Simulation summary

Si vacancy with added 3 H near the interface of pseudomorphic Si0.75Ge0.25 on Si(001), 3.4 Å from interface 1 on the Si side by r²SCAN (remark: one site in one model; not checked against measurements) => binding energy (positive if bound) relative to 3 separate atoms of interstitial H 6.8 Å into the Si (Fermi level at mid-gap of Si0.75Ge0.25) 6.98 eV, binding energy (positive if bound) relative to 3 separate atoms of interstitial H 6.8 Å into the Si (Fermi level at the CBM of Si0.75Ge0.25) 5.87 eV